Computed values

Task: estimate the RPBE at r²SCAN's lattice result for F_i in 4H-silicon carbide in No. 186 (4H polytype, charge +1, Cs symmetry, atom: the defect's F, with 1 C and 1 Si as neighbours).
Answer: highest local vibrational mode (LVM) frequency with only this atom allowed to move 712 1/cm

Q: What does transition-state theory on r²SCAN+rVV10 give for the etch step (*O)SiF3 + HCl(g) + H2O(g) → *OH + H2O(g) + SiClF3(g) (HCl breaking the last Si-O back bond, with H2O as the proton's relay; once the site has reacted with 1 HF) on α-quartz SiO2(0001) with 9.7 geminal silanols per nm² (1.44 nm² cell) (remark: this method missed its lab check on barriers; a proton is already shared or passed in the adsorbed state; the products lie above the transition state)?
A: The log₁₀[k(25 °C)/s⁻¹] for reaction from the adsorbed complex is -11.6, the log₁₀[k(250 °C)/s⁻¹] for reaction from the adsorbed complex is -1.8 and the log₁₀[k(600 °C)/s⁻¹] for reaction from the adsorbed complex is 3.4.

Task: estimate the PBEsol (partly with r²SCAN force constants) + T-matrix and Boltzmann transport result for Al on Ga's site in α-Ga2O3 in R-3c (neutral, 1e20 defects/cm³, averaged over directions) (remark: the same calculation in r2SCAN missed its lab check).
Answer: k_L (T = 300 K, boundary scattering length 20 nm) 5.55 W/m-K, k_L (T = 300 K, boundary scattering length 100 nm) 8.55 W/m-K and k_L (T = 300 K, boundary scattering length 1000 nm) 12.5 W/m-K

Q: What does a mean-field microkinetic model on optB88-vdW//rev-vdW-DF2 (worse than guessing on published processes) give for thermal ALD of NiSi on Ni/Si-terminated NiSi(111) from Ni(CH2CHCH2)Cp, then SiH4 (doses: 10 Pa for 2 s then 100 Pa for 10 s, with 5 s purges) (remark: this model missed its lab check; the model has no sink for the precursor's carbon, so any that stays limits growth; no growth of NiSi, with solid SiC favoured; that may be false, as this functional puts deposition too far uphill)?
A: The net Ni gain per ALD cycle at a substrate temperature of 400 °C is 0.00 atoms/nm² and the net Si gain per ALD cycle at a substrate temperature of 400 °C is 0.00 atoms/nm².

Task: estimate the rev-vdW-DF2 result for the band of the Mo-F stretch of F bonded to Mo and Ru (mixed with the skeletal bend at Ru bonded to F, Mo and 9 Ru; one mode per cell) at the reacting site after the step MoF6 → MoF5* + F* on clean Ru(0001) (1.0 nm² cell) (remark: such values missed their lab check in r2SCAN+rVV10; the product may have lower forms).
Answer: ν̃_harm 488 1/cm

Q: What does ωB97M-V//ωB97X-D3(BJ) give for the gas-phase dissociative electron attachment e⁻ + TiMe → Ti⁻ + CH3 (remark: not checked against measurements)?
A: The thermochemical threshold at 0 K is 2.05 eV.

Task: estimate the HSE06 result for Na2CdSn in No. 194 (r2SCAN structure) (remark: its Fermi surface is small, so slight doping could change this greatly).
Answer: v_F (Fermi-surface average) 3.50 ×10⁵ m/s

Q: What does HSE06 give for an O vacancy with added 2 H near the interface of amorphous Al2O3 on amorphous InGaZn4O7 (0.2 Å into the amorphous Al2O3 from interface 1) (remark: one site in one model; its depth differs with its charge)?
A: The total spin moment in charge state +2 is 0.00 μB.

Q: What does rev-vdW-DF2 give for the (111) face of copper with one fluorine atom incorporated substitutionally in its first atomic layer (F relaxes off the site) (remark: this method missed its lab check on pure metals)?
A: The substitution energy ΔE_sub (F source: HF gas minus 0.5 H2, Cu sink: solid Cu) is 0.30 eV and the energy change on moving the impurity to this site from an equivalent site 4.1 Å below the surface is -1.51 eV.

Task: estimate the ωB97M(2) with measured sublimation enthalpies result for the reaction MoF5(g) + 5/8 Si2Cl6(g) + 15/8 H2(g) → Mo(s) + 5/4 SiF4(g) + 15/4 HCl(g) (remark: the same calculation in ωB97M-V missed its lab check).
Answer: ΔH(298 K) of reaction -4.25 eV

Task: estimate the PBEsol result for palladium atoms randomly occupying silicon lattice sites in palladium silicide in No. 189 (5.8 per 100 lattice sites, or 17% of the Si sites) (remark: many defects may have changed form on relaxing).
Answer: typical spacing from one silicon atom to the closest other silicon atom 3.48 Å, typical distance d(Si–Pd) to the closest Pd atom 2.37 Å and typical spacing from one palladium atom to the closest other palladium atom 2.71 Å

Q: What does r2SCAN give for substitutional S on Ti sites at the (131) twin boundary of C54-TiSi2 (substituting for Ti 0.7 Å from the boundary plane, one solute atom per 0.73 nm², with a the shortest axis and c the longest) (remark: not checked against measurements; the solute relaxes over 1 Å off that site)?
A: The E_seg relative to a substitutional site in bulk TiSi2 (negative if bound) is -0.79 eV.

Q: What does transition-state theory on optB88-vdW//r²SCAN+rVV10 (no better than guessing on published processes) give for the initial uptake of tricarbonyl(trimethylenemethane)ruthenium after the inhibitor (dimethylamino)trimethylsilane (100 Pa; a full layer wherever it stays) on clean Ru(0001) vs. AlN(0001) with 75% of the surface Al atoms terminated by NH2 and 25% by NH3 (precursor at 10 Pa) (remark: r2SCAN+rVV10 missed its lab check on sticking probabilities; first steps on ideal surfaces, not a film's selectivity; this approach missed its lab check on selectivity; uptake on AlN may be too low; uptake on Ru(0001) is rough)?
A: The orders of magnitude by which uptake on Ru(0001) is faster than on AlN at 150 °C is 2.6, the orders of magnitude by which uptake on Ru(0001) is faster than on AlN at 250 °C is 1.8 and the orders of magnitude by which uptake on Ru(0001) is faster than on AlN at 350 °C is 1.2.

Task: estimate the PBEsol on r²SCAN geometries result for the intrinsic I_2 fault on the (0001) plane in zinc oxide in No. 186 (under 2% compressive biaxial strain in the plane) (remark: not checked against measurements).
Answer: planar fault energy 37.3 mJ/m²

Q: What does r2SCAN give for a Ga atom (bonded to 5 O; 3.23 Å from the defect) at an O vacancy holding two H (charge +2; as one H on metal and a hydroxyl; the missing O was bonded to 1 In and 3 Ga; nearest metals Ga at 1.9 Å, Ga at 2.2 Å, Ga at 2.3 Å, In at 2.5 Å and Ga at 3.6 Å) in amorphous indium gallium oxide with an atomic In:Ga ratio of 1:5 (remark: such values missed their lab check; a learned potential made the glass)?
A: The quadrupole interaction constant C_Q of the ⁷¹Ga nucleus is -7.6 MHz and the quadrupolar asymmetry parameter η_Q is 0.67.

Q: What does ωB97M-V//ωB97X-D3(BJ) give for gaseous Ga(tBu) (name: (tert-butyl)gallium)?
A: The vertical ionisation energy (VIE) is 7.17 eV.